We ran PBEsol on Si: silicon with 1 Pd and 2 H added, and 1 Si removed, in charge state −1, structure bac314 and found that its E$_{rel}$ (start = 0) is -0.65 eV.